First-principles data

With r2SCAN+D3(BJ), we obtain for Sc2SiGeTe6 [R3] a hole mass (harmonic mean over directions) of 0.311 m_e.
With BLYP, we obtain for ZnPt2Au [I-4m2] a density of states within about 0.2 eV of the Fermi level of 0.549 states/eV per atom and a mean Fermi velocity of 4.590 10⁵ m/s.
Calculations on Zn3Cd2MgSe6 [P3m1] (at the lattice parameters of MgCd2Zn3S6) with r2SCAN+D3(BJ)-ATM yield a mean electronic relative permittivity of 6.030 and a long-wavelength refractive index (mean over directions) of 2.455.
Calculations on IrKSe2 [P-3m1] with DFT (PBEsol) yield a volume of 22.7 Å³/atom.
Calculations on InZr2C [R-3m] with DFT (PBEsol) yield a calculated band gap of 0.00 eV.
Calculations on Cd2Zn4SOTe4 [C2] with DFT (PBEsol) (remark: doubtful: the gap is so narrow that the bands may be crossed or inverted) yield a calculated smallest direct gap of 0.126 eV.
With MACE-MPA-0+D3(BJ) (machine-learned potential), we obtain for SnLi2K2Te4 [Fmm2] (+3.6% (001) biaxial strain) an energy relative to the unstrained cell of 10.49 meV/atom and a mean in-plane stress, positive in tension of 1.434 GPa.
With r2SCAN meta-GGA, we obtain for Cu2SiS3 [Cmc2_1] (+2.25% (010) biaxial strain, out-of-plane dimension fixed) (remark: without LO-TO splitting) a highest zone-center phonon of 530 cm-1.